Calculated properties

Ru/o-Hf0.5Zr0.5O2/Ru stack in short circuit ((111)-oriented Pca2_1 film, (0001)-oriented metal), 6 cation planes thick, ordered alloy, hcp Ru strained to fit the film, abrupt single-domain model, polarization counted from cubic fluorite, polarized from bottom to top, with one added H atom just above cation plane 5 from the bottom (by its place in the cubic fluorite), one per 45 Å², neutral cell by RPBE on r²SCAN+rVV10 geometries (remark: not checked against measurements) => formation energy of the added H (relative to H2 at 0 K, uncorrected) 0.81 eV